When the reaction O-H* + BCl3 → O-BCl2* + HCl (first ligand exchange) on α-cristobalite SiO₂(101) with 4.9 single Si-OH groups per nm² (surface supercell of 1.63 nm²) is calculated with transition-state theory on HSE06-D3(BJ)//r2SCAN+rVV10 (remark: r2SCAN+rVV10 missed its lab check on barriers; a lower path may exist; other bonds change too), the common logarithm of the rate constant in s⁻¹ for the adsorbed reactant to cross the barrier at 100 °C is 7.1 and the common logarithm of the rate constant in s⁻¹ for the adsorbed reactant to cross the barrier at 200 °C is 8.2.

We ran transition-state theory on rev-vdW-DF2//r2SCAN+rVV10 on the reaction OH* + MeOH → OMe* + H2O (surface group's replacement) on a-InGaZnO₄ (6.9 OH/nm²) (simulation cell of area 1.16 nm²) (remark: not checked against measurements; one patch of a glass that a learned potential made; the barrier may be largely the molecule's release from another site; the products lie above the transition state) and found that its lg(k/s⁻¹) for passage over the barrier from the adsorbed state at 300 °C is 6.2 and its lg(k/s⁻¹) for passage over the barrier from the adsorbed state at 400 °C is 7.0.

We ran transition-state theory on r2SCAN+rVV10 on the etch step (*N)2SiF2 + HF(g) → (*N)SiF3 + *NH (HF breaking the Si-N back bond, with a neighbouring group of the surface as the proton's relay; once the site has reacted with 1 HF) on amorphous Si₃N₄ substrate covered with NH₂ at 4.3 per nm² and NH at 4.3 per nm² (attack on the 1.73 Å bond of the Si with pre-reaction bonds to F (1.59, 1.61 Å) and N (1.73, 1.75 Å), in a cell of 1.16 nm²) (remark: this method missed its lab check on barriers; a proton is already shared or passed in the adsorbed state; its edge-sharing tetrahedra may be unusually reactive; one patch of a glass that a learned potential made; one site of one small amorphous model; the surface is metastable, as it has a lower form) and found that its log10 of the rate constant in s⁻¹ for passage from the adsorbed state through the TS at 25 °C is -19.2, its log10 of the rate constant in s⁻¹ for passage from the adsorbed state through the TS at 250 °C is -5.5 and its log10 of the rate constant in s⁻¹ for passage from the adsorbed state through the TS at 600 °C is 1.8.

We ran transition-state theory on RPBE//r2SCAN+rVV10 on the reaction O-H* + NbF5 → O-NbF4* + HF (first ligand exchange) on (0001) surface of α-Al₂O₃, hydroxylated with 15.3 bridging OH per nm² (simulation cell of area 1.37 nm²) (remark: r2SCAN+rVV10 missed its lab check on barriers; other bonds change too) and found that its lg(k/s⁻¹) for passage over the barrier from the adsorbed state at 100 °C is -1.4, its lg(k/s⁻¹) for passage over the barrier from the adsorbed state at 200 °C is 1.4, its lg(k/s⁻¹) for passage over the barrier from the adsorbed state at 300 °C is 3.2 and its lg(k/s⁻¹) for passage over the barrier from the adsorbed state at 400 °C is 4.4.